Computed values

Cs2SrPbCl6 (space group Fm-3m) by DD-RSH-CAM => computed band gap 6.8 eV
Mo6GaSi (space group Pm-3) by DFT (PBEsol) => energy of formation -0.3 eV per atom